{"formula": "glassy InGaZnO4", "case": "O atom (bonded to 2 In, 1 Ga and 1 Zn; 3.88 Å from the defect) at an O vacancy holding one H (charge -1; as H on metal; the missing O was bonded to 1 In, 1 Ga and 1 Zn; nearest metals In at 1.6 Å, Ga at 1.7 Å, Zn at 2.5 Å, Zn at 2.7 Å and Ga at 3.7 Å)", "xc": "r²SCAN", "remark": "such values missed their lab check; a learned potential made the glass; metals trap two of the electrons, and in HSE06 such forms are almost never as stable as charge +1", "nuclear quadrupole coupling constant C_Q of ¹⁷O [MHz]": -3.41, "electric-field-gradient (EFG) asymmetry η": 0.61}